Calculated properties

With rev-vdW-DF2, we obtain for atomic O adsorbed on Ru(0001) precovered with 1.9 acac per nm² (1.59 nm² cell, acac: acetylacetonate) a nearest surface Ru distance from adsorbate O of 2.00 Å.